Simulation summary

MACE-MPA-0 (machine-learned potential) gives the neutral point defect V_Ag in AgC2K (space group P4/mmm, No. 123) (32-atom cell, from the pure elements) a formation energy of 1.8 eV. HSE06 predicts that the neutral point defect Co_In (next to 1 Co, 4 Hf, 5 In and 2 Zr) in Co2Hf2In5Zr2 (space group P2/m, No. 10) (33-atom cell, from the pure elements) (remark: doubtful: it includes the strain energy of another functional's geometry) has a formation energy of -1.0 eV. SevenNet-l3i5 (machine-learned potential) gives a neutral F vacancy (next to 1 Ag) in SrAg2BiF8 (space group P-1) (36-atom cell, from the pure elements) a formation energy of 1.4 eV. LDA predicts that the neutral point defect V_Ga (site 4 of 6) in AlGa6InP8 (space group P1, No. 1) (32-atom cell, from the pure elements) (remark: doubtful: it includes the strain energy of another functional's geometry) has a formation energy of 3.0 eV. PET-OMat-S (machine-learned potential) gives a neutral B interstitial in Pt3CuAl6 (space group P3m1) (40-atom cell, from the pure elements) a formation energy of 2.4 eV. HSE06+D3(BJ) gives the neutral point defect Se_S (site 3 of 4) in S4Se4VW3 (space group P3m1, No. 156) (36-atom cell, from the pure elements) (remark: doubtful: it includes the strain energy of another functional's geometry) a formation energy of 0.4 eV. PET-MAD-S 1.6 (machine-learned potential) predicts that the neutral point defect V_Zn (4-fold site) in Cu4GaLa2Zn3 (space group P-4m2, No. 115) (30-atom cell, from the pure elements) has a formation energy of 1.3 eV. PET-OMat-S (machine-learned potential) gives the neutral point defect V_Ta (next to 12 Co and 4 Ta) in Co8NbTa3 (space group P-4m2, No. 115) (24-atom cell, from the pure elements) a formation energy of 2.5 eV. r²SCAN+rVV10 gives the neutral point defect H_i in MnO3Zn2 (space group Cc, No. 9) (36-atom cell, from the pure elements) a formation energy of 1.4 eV. r²SCAN gives the neutral point defect V_Rh in InPRh2 (space group Pmmn, No. 59) (32-atom cell, from the pure elements) a formation energy of 1.8 eV. PBEsol gives the neutral point defect Cu_i in Cu2GaHf2 (space group P4/mbm, No. 127) (30-atom cell, from the pure elements) a formation energy of 0.7 eV. r²SCAN-L gives the neutral point defect Li_i in InN2Sc (space group C2/c, No. 15) (32-atom cell, from the pure elements) (remark: doubtful: it includes the strain energy of another functional's geometry) a formation energy of 3.3 eV. HSE06 predicts that the neutral point defect V_As in AsCaMn2N (space group Cmcm, No. 63) (30-atom cell, from the pure elements) (remark: doubtful: it includes the strain energy of another functional's geometry) has a formation energy of 3.0 eV. PET-OMAD-S (machine-learned potential) gives the neutral point defect V_In (site 2 of 3) in In7Rh5 (space group I4mm, No. 107) (36-atom cell, Rh-rich) a formation energy of 1.8 eV. r²SCAN gives the neutral point defect Ga_Sc (site 2 of 2) in Al2Ga3N8Sc3 (space group P-4, No. 81) (32-atom cell, from the pure elements) a formation energy of 2.3 eV. PBEsol predicts that the neutral point defect V_Se (site 3 of 3) in Mg4S5Se3Zn4 (space group P3m1, No. 156) (48-atom cell, from the pure elements) has a formation energy of 3.4 eV. LDA predicts that the neutral point defect V_Se (site 7 of 7) in Al4Ga4Se7Te (space group P3m1, No. 156) (48-atom cell, from the pure elements) (remark: doubtful: it includes the strain energy of another functional's geometry) has a formation energy of 3.1 eV. HSE06 gives the neutral point defect Te_As (site 2 of 2) in As3BiLa6Te2 (space group P-1, No. 2) (36-atom cell, from the pure elements) (remark: doubtful: it includes the strain energy of another functional's geometry) a formation energy of 0.1 eV. PBEsol predicts that the neutral point defect V_Cr in BCrW (space group Immm, No. 71) (30-atom cell, from the pure elements) has a formation energy of 2.8 eV. PET-OMat-S (machine-learned potential) predicts that the neutral point defect Mo_Zr (site 2 of 2) in MoN2Zr (space group R-3, No. 148) (48-atom cell, from the pure elements) has a formation energy of 1.6 eV. SevenNet-0 (machine-learned potential) gives the neutral point defect V_C (next to 6 Ti) in C2S2Ti3Zr (space group P3m1, No. 156) (32-atom cell, from the pure elements) a formation energy of 2.2 eV. SOGGA11 predicts that the neutral point defect V_Y in Al4MgPd3Y2 (space group P-4m2, No. 115) (40-atom cell, from the pure elements) (remark: doubtful: it includes the strain energy of another functional's geometry) has a formation energy of 3.3 eV. HSE06 gives the neutral point defect V_Ga (site 1 of 2) in AlGaIn2P4 (space group Pm, No. 6) (32-atom cell, from the pure elements) (remark: doubtful: it includes the strain energy of another functional's geometry) a formation energy of 5.2 eV. MS1 predicts that the neutral point defect V_Y in Ag5Y (space group F-43m, No. 216) (24-atom cell, Ag-rich) (remark: doubtful: it includes the strain energy of another functional's geometry) has a formation energy of 1.8 eV.